Simulation summary

formula	space group	case	theory	remark	result
antiperovskite Gd₃AlC	-	-1.2% biaxial strain in the (001) plane	PBEsol+U	-	magnetic moment per atom 4.3 Bohr magnetons per atom
Pb₃Sn₂SeTe₄	I4mm, no. 107	at 6 GPa	DFT-r2SCAN	-	average volume per atom 29 A^3/atom
Cs2Na2HgP2	R-3m	-	r2SCAN+D3(BJ)	-	total (electronic + ionic) dielectric constant 8
MgTiRhGa	F-43m, no. 216	-	PET-OMAD-S (machine-learned potential)	-	bulk modulus B 133 GPa
La₂Al₂Se	R-3m, no. 166	-	DFT-PBEsol	-	resistivity–mean free path product in the basal plane 33.92 10⁻¹⁶ Ω m²; product of resistivity and electron mean free path along the c direction 32.87 10⁻¹⁶ Ω m²; Poisson's ratio (Voigt–Reuss–Hill average) 0.230; longitudinal sound velocity vl (polycrystalline) 4.949 km s⁻¹; transverse wave speed cT in a polycrystalline solid 2.932 km s⁻¹; Debye temperature from elastic wave velocities 327.2 K
Cd₂Hg₄STe₅	P3m1, no. 156	-	DFT-PBEsol	-	enthalpy of formation -0.2 eV atom⁻¹
Na₂InAlSe₃S	P1, no. 1	-	DFT-HSE06	doubtful: it includes the strain energy of another functional's geometry	mixing enthalpy with respect to I-4 Na₂InAlSe₄ and I-4 Na₂InAlS₄ 1.343 meV atom⁻¹
Si₁₁C	P3m1, no. 156	-	MACE-MPA-0 (machine-learned potential)	-	average volume per atom 19 A^3/atom
CaGa2Se4	I422	-	PET-OMAD-S (machine-learned potential)	without LO-TO splitting	ω_max(Γ) 282 cm^-1
Ga₃Al₂As₄Sb	R3m, no. 160	on the lattice of Ga3Al2P4Sb	DFT-PBEsol	-	computed band gap 0.2 eV
Ti₆HfNb₂In₃	Cmmm, no. 65	+2.4% biaxial strain in the (001) plane, other dimensions held	PET-OMat-S (machine-learned potential)	-	lowest ω_opt(Γ) (< 0 if imaginary) 42.63 cm^-1
CsRb₂LaI₆	R3, no. 146	-	DFT-r2SCAN	-	enthalpy of formation -1.9 eV atom⁻¹
Cd₃Zn₂Se₂Te₃	Imm2, no. 44	-2% biaxial strain in the (010) plane	rev-vdW-DF2	-	computed minimum vertical band gap 0.372 eV
Ga₄Te₃Se	Pm, no. 6	+1.5% shear strain between [100] and [010]	PET-OMat-S+D3(BJ) (machine-learned potential)	-	lowest ω_opt(Γ) (< 0 if imaginary) 42.92 cm^-1
Zn₆S₂Te₃Se	P1, no. 1	-	DFT-PBEsol	-	transverse wave speed cT in a polycrystalline solid 2.284 km s⁻¹; Debye temperature from elastic wave velocities 264.0 K
Cd2SSe	I41/amd	at 2 GPa	r2SCAN+SOC	-	computed minimum vertical band gap 1.056 eV